DFT results

compound; symmetry; system; method; remark; result
H diffusion into the stepped Ir(211) surface; -; most weakly bound H adatom at a coverage of 9.6 atoms/nm² (7 per cell), the rest remaining adsorbed, from its most stable surface site to its most stable subsurface site within 2.15 Å of the surface; rev-vdW-DF2; not checked against measurements; "overall barrier (without zero-point energy) 1.40 eV; zero-point correction to the barrier 0.02 eV; rate prefactor (300 °C) 8.3e+12 s⁻¹"
monoclinic HfO2(-111) with hydroxyl coverages of 2.3 OH/nm² (terminal) and 2.3 OH/nm² (bridging); -; reaction O-H* + HfCp2Cl2 → O-Hf(C5H5)2Cl* + HCl (first ligand exchange), periodic surface cell, 1.31 nm²; rev-vdW-DF2//r2SCAN+rVV10; "not checked against measurements; the reference surface relaxed to a lower form; the surface rearranged as it relaxed"; "reaction energy (from the separated reactants to the separated products) -0.44 eV; reaction energy (from the separated reactants to the separated products, at the best site found) -0.56 eV"
(101)-oriented α-cristobalite SiO2 with 4.9 single surface silanol groups per square nanometer; -; etch step (*O)3Si(NH2) + H2O(g) → (*O)2Si(NH2)(OH) + *OH (H2O breaking the Si-O back bond), supercell cross-section 1.63 nm²; transition-state theory on HSE06-D3(BJ)//r2SCAN+rVV10 with a ωB97M-V cluster correction; r2SCAN+rVV10 missed its lab check on barriers; "log10 of the rate of crossing the barrier in s⁻¹ (from the gas at 1 Torr, per free site, 25 °C) -18.0; log10 of the rate of crossing the barrier in s⁻¹ (from the gas at 1 Torr, per free site, 250 °C) -9.6; log10 of the rate of crossing the barrier in s⁻¹ (from the gas at 1 Torr, per free site, 600 °C) -5.1; log10 of the rate constant of crossing the barrier in s⁻¹ (from the adsorbed state, 25 °C) -15.2; log10 of the rate constant of crossing the barrier in s⁻¹ (from the adsorbed state, 250 °C) -3.6; log10 of the rate constant of crossing the barrier in s⁻¹ (from the adsorbed state, 600 °C) 2.5"
hydrogen interstitial (H_i) in a-In-Sn-Zn-O with In:Sn:Zn = 3:1:2; -; number of atoms: 145, sample index: 1; HISS; "a learned potential made the glass; the activation energy is too high, to judge by measurements"; long-range migration barrier from the deepest site (charge +1) 1.27 eV
AlH3(N(CH3)3) on Ni(111); -; -; rev-vdW-DF2; -; "zero-point energy change on adsorption 0.01 eV; net Bader charge on the adsorbate 0.77 e; work function change on adsorption (one adsorbate per 0.85 nm²) -2.82 eV; highest harmonic wavenumber of the adsorbate 3042 cm-1"
GaN (wurtzite), Li content 16.7% and Nb content 16.7% of cation sites; -; cell and ions relaxed to zero stress, single Ga32Li8Nb8N48 SQS cell; r2SCAN meta-GGA; "the same calculation in r2SCAN+rVV10 missed its lab check; the gap is narrow, which makes responses unsure"; "optical permittivity perpendicular to c 6.69; optical permittivity along c 7.18"
amorphous InGaZnO4 (a-InGaZnO4); -; "Zn atom (bonded to 4 O; 3.73 Å from the defect) at interstitial H (charge -1; as a hydroxyl; nearest metals Zn at 2.4 Å, Zn at 2.4 Å, Zn at 2.5 Å, In at 2.7 Å and Ga at 2.8 Å)"; LAK on r2SCAN geometries; "such values missed their lab check; a learned potential made the glass; metals trap two of the electrons, and in HSE06 such forms are almost never as stable as charge +1; includes a lasting rearrangement of the glass"; quadrupole coupling C_Q of ⁶⁷Zn 23.6 MHz
amorphous oxide with a metal composition of In:Ga:Zn = 1:1:2; -; "Ga atom (bonded to 4 O; 3.45 Å from the defect) at an O vacancy holding one H (charge -1; as H on metal; the missing O was bonded to 1 In, 1 Ga and 2 Zn; nearest metals Zn at 2.1 Å, In at 2.3 Å, Zn at 2.3 Å, Ga at 2.5 Å and Ga at 3.4 Å)"; HSE06 on r2SCAN geometries; "such values missed their lab check; a learned potential made the glass; metals trap two of the electrons, and in HSE06 such forms are almost never as stable as charge +1; includes a lasting rearrangement of the glass"; quadrupole coupling C_Q of ⁷¹Ga 29.1 MHz
clean Mo(110); -; "reaction [C4H9O3P]H* + Mo(NtBu)2(NMe2)2 → [C4H9O3P]Mo(NtBu)2(NMe2)* + HNMe2 (Mo(NtBu)2(NMe2)2 = bis(tert-butylimido)bis(dimethylamido)molybdenum) at a full inhibitor layer of butylphosphonic acid (bound by BuPO3H2 → PC4H10O3* + ½ H2; 5.9 per nm²), supercell area 1.54 nm², p_gas = 10 Pa"; transition-state theory on optB88-vdW//r2SCAN+rVV10; "not checked against measurements; from a constrained structure, not a true saddle; the final products' energy is unknown; with estimated vibrations"; "log10 of the net rate per site in s⁻¹, ignoring competing reactions (150 °C) -70.3; log10 of the net rate per site in s⁻¹, ignoring competing reactions (250 °C) -58.1; log10 of the net rate per site in s⁻¹, ignoring competing reactions (350 °C) -49.8"
interstitial H at the coincidence interface of Si-terminated CoSi2(111) with β-Si3N4(0001); -; one solute per 0.49 nm² of interface, lattice-matched at 4:1 surface cells with a 0° twist, mismatch strain of -1.2% and -1.2% taken up by Si3N4; RPBE; "the same calculation in r2SCAN missed its lab check; an idealized interface, with no sites tried inside the Si3N4; the fracture surfaces are metastable; includes a transfer of charge that parted faces wouldn't have"; Rice-Wang change in the work of separation per solute atom (negative if embrittling) (solute on the Si3N4 fracture surface) -0.51 eV
solid Rh(C5H4NO2)(CO)2 (C5H4NO2 has SMILES O=c1ccccn1[O-]); -; molecular crystal, space group P21/c, Z = 4 in the primitive cell; rev-vdW-DF2; -; "mean Rh-C bond length 1.838 Å; mean Rh-O bond length 2.036 Å; shortest intermolecular O-H contact 2.33 Å; shortest intermolecular C-C contact 3.30 Å; shortest intermolecular O-C contact 3.25 Å; shortest intermolecular Rh-Rh contact 3.51 Å"
Al,Ta co-doped antipolar orthorhombic Pbca ZrO2 with 12.5% Al and 12.5% Ta on the cation sites; -; cell and ions relaxed to zero stress, single Zr24Al4Ta4O64 SQS cell; HSE06 on r2SCAN+rVV10 geometries; not checked against measurements; "highest filled level relative to the polar Pca21 phase's (aligned at the anions) 0.01 eV; lowest empty level relative to the polar Pca21 phase's (aligned at the anions) -0.24 eV"
hydrogen interstitial (H_i) in a-In-Ga-Zn-O with In:Ga:Zn = 3:1:2; -; -; r2SCAN meta-GGA; "a learned potential made the glass; the activation energy is too high, to judge by measurements"; standard deviation over samples of the long-range migration barrier from the deepest site (charge +1) 0.19 eV
interstitial H at the coincidence interface of Al3Sc(111) with Si-terminated 3C-SiC(111); -; one solute per 1.16 nm² of interface, lattice-matched at 4:13 surface cells with a 13.9° twist, mismatch strain of 4.1% and 4.1% taken up by SiC; RPBE; "the same calculation in r2SCAN missed its lab check; an idealized interface, with no sites tried inside the SiC; the conductor would break within itself first"; Rice-Wang change in the work of separation per solute atom (negative if embrittling) (solute on the Al3Sc fracture surface) -0.28 eV
the gas-phase dissociative electron attachment e⁻ + GaCl(OH2) → Ga(OH2)⁻ (as loosely held pieces) + Cl; -; -; CCSD(T)//ωB97X-D3(BJ); not checked against measurements; thermochemical threshold energy at 0 K 4.37 eV
rock-salt magnesium oxide; -; Ti_i center, optimal growth conditions for doping, Ti at -0.07 eV on a chemical-potential scale where the pure element is 0; r2SCAN with HSE06 band edges; "a lower state may be missing; not checked against measurements"; "formation energy with Fermi level at valence band top (charge +2) 1.46 eV; formation energy with Fermi level at valence band top (charge +1) 6.36 eV; formation energy with Fermi level at valence band top (charge 0) 12.71 eV"
the reaction Ti(NH2)Br* → TiBr* + NH2* on N/Ti-terminated TiN(100); -; -; optB88-vdW//rev-vdW-DF2; the same calculation in rev-vdW-DF2 missed its lab check; activation barrier from the adsorbed reactant 1.92 eV
gaseous GeH2(vinyl); -; name: dihydrido(vinyl)germanium; ωB97M-V//ωB97X-D3(BJ); -; "Ge 4p share of the extra electron's orbital in the relaxed anion 63 %; Ge 4s share of the extra electron's orbital in the relaxed anion 17 %; C 2p share of the extra electron's orbital in the relaxed anion 9 %; H 1s share of the extra electron's orbital in the relaxed anion 8 %; root-mean-square radius of the extra electron's orbital in the relaxed anion 1.9 Å"
Cu4O3; Fddd; -; r2SCAN+rVV10//rev-vdW-DF2; "not checked against measurements; open d shells are described poorly without a U"; formation energy -0.67 eV/atom
short-circuited W(110)/Hf0.5Zr0.5O2(001)/W(110) capacitor with a polar Pca2_1 film; -; 8-cation-layer monodomain ordered-alloy film, abrupt interfaces, body-centered cubic tungsten strained to match, cubic fluorite as the polarization reference; PBEsol on r2SCAN+rVV10 geometries; not checked against measurements; out-of-plane electric field in the film (negative if it opposes the polarization) 1.4 MV/cm
Si(100)-(2×1):H with one H per dimer atom; -; reaction Si-H* + RuCpEt(CO)2 → Si-RuEt(CO)2* + CpH (RuCpEt(CO)2 = dicarbonyl(cyclopentadienyl)(ethyl)ruthenium), supercell area 1.18 nm², p_gas = 10 Pa; transition-state theory on ωB97M-V//r2SCAN+rVV10; r2SCAN+rVV10 missed its lab check on sticking probabilities; "log10 of the net rate per site in s⁻¹, ignoring competing reactions (150 °C) -19.3; log10 of the net rate per site in s⁻¹, ignoring competing reactions (250 °C) -15.6; log10 of the net rate per site in s⁻¹, ignoring competing reactions (350 °C) -13.2; log10 of the net rate per site in s⁻¹, ignoring competing reactions (450 °C) -11.4"
polar orthorhombic HfO2 (space group 29) with a cation-site Ce fraction of 6.25%; -; (001) film, +3% biaxial strain, one Hf30Ce2O64 SQS; HSE06 on r2SCAN+rVV10 geometries; not checked against measurements; computed band gap (counting any defect levels) 3.81 eV
bare, unpassivated (110) RuAl; -; "C atom (bonded to H, 2 C and Ru; C-C 1.44 to 1.46 Å, C-Ru 2.12 Å; one of 2 alike) of intact adsorbed Ru(EtCp)2, θ = 1.00 nm⁻²"; r2SCAN ΔSCF on r2SCAN+rVV10 geometries; "its lab check passed, but had no case like this; partly dissociated, with a bond stretched by over 18%; at best metastable, as a reacted form is lower"; core-level C 1s binding energy (from the Fermi level, calibrated to one measured line) 284.12 eV
clean W(110); -; "Mo(CO)6 adsorbed on a full inhibitor layer of methanesulfonic acid (bound by MeSO3H → CH3SO3* + ½ H2; 6.1 per nm²), supercell area 1.48 nm², p_gas = 10 Pa"; transition-state theory on r2SCAN+rVV10; "not checked against measurements; with estimated vibrations"; log10 of the equilibrium fractional coverage by the intact molecule, ignoring reactions (250 °C) -9.8